First-principles data

Crystal & Space group & Case & Functional & Result \\
\hline
Co$_{4}$HfZrSi$_{4}$ & C2/m & (010) biaxial strain, ε = -1% & r²SCAN & longest distance from Zr to its first shell of neighbours 3.030 Å; strain normal to the (010) plane 0.756 % \\
Hf$_{3}$ZrO$_{8}$ & Pmm2 & uniaxial [001] strain of -0.5% & LDA & longest distance from Zr to its first shell of neighbours 2.323 Å; mean transverse strain 0.060 % \\
HfZrO4 & Cmmm & - & PBE & longest distance from Zr to its first shell of neighbours 2.122 Å \\
BaSrZr$_{2}$O$_{6}$ & Amm2 & (001) biaxial strain, ε = +1.5% & PBEsol & longest distance from Zr to its first shell of neighbours 2.139 Å; strain normal to the (001) plane -1.126 % \\
Zr$_{2}$NbRu$_{3}$Si$_{3}$ & Amm2 & uniaxial [010] strain of -1% & PBEsol & longest distance from Zr to its first shell of neighbours 3.034 Å; mean transverse strain 0.337 % \\
ZnZr2NiIn & Cmmm & at 10 GPa & PBE & longest distance from Zr to its first shell of neighbours 2.756 Å; change in volume -7.312 % \\
Pb$_{3}$Zr$_{2}$TiO$_{9}$ & Amm2 & (001) biaxial strain, ε = -0.5% & PBE & longest distance from Zr to its first shell of neighbours 2.286 Å; strain normal to the (001) plane 0.454 % \\
Nb3ZrO8 & Cmmm & +1.2% biaxial strain in the (010) plane & r²SCAN & longest distance from Zr to its first shell of neighbours 2.216 Å; strain normal to the (010) plane -0.817 % \\